Computed values

Cs2FI (space group P4/mbm); DFT (PBEsol); V/N: 39.2 Å^3/atom